First-principles data

Formula & Symmetry & Case & Method & Result \\
\hline
Rb2MoO4 & C2/m, monoclinic & - & GGA-PBEsol & harmonic average of the effective mass of holes over crystal directions 3.622 m_0 \\
ordered Hf0.5Zr0.5SnS4 & P3m1, trigonal & (0001) biaxial strain, ε = +0.8% & LDA & harmonic average of the effective mass of holes over crystal directions 0.749 m_0; total energy per atom referenced to zero strain 1.199 meV per atom; average in-plane normal stress (+ tensile, − compressive) 1.290 GPa \\
YGa2N3 & P-3m1, trigonal & - & GGA-PBEsol & harmonic average of the effective mass of holes over crystal directions 0.680 m_0 \\
TlPbI3 & Pm-3m, cubic & under 4 GPa pressure & PW91 & harmonic average of the effective mass of holes over crystal directions 0.045 m_0 \\